formula, case, theory, remark, favoured charge state with the Fermi level at the valence band edge of orthorhombic HfO2 [e], thermodynamically stable charge state at EF = E_CBM of orthorhombic HfO2 [e]
an O vacancy with added Cl near the interface of orthorhombic HfO2(100) on amorphous SiO2, 0.7 Å into the orthorhombic HfO2 from interface 1, HISS, one site in one model; shallow levels aren't counted, 1, -1